HSE06 ΔSCF on r2SCAN geometries predicts that a Ga atom (neighbours O at 1.80, 1.84, 1.84 and 1.94 Å; nearest metal Ga at 3.29 Å; 2.43 Å from the defect) at interstitial H (charge +1; as a hydroxyl; nearest metals Ga at 2.4 Å, In at 2.6 Å, In at 2.7 Å, In at 3.4 Å and In at 3.6 Å) in amorphous In-Ga-O with In:Ga = 3:1 (remark: not checked against measurements; a learned potential made the glass; without the cell's charged background, about 0.2 eV higher per unit of positive charge) has a Ga 2p core-level binding energy shift relative to the Ga average in the defect-free film of 0.75 eV.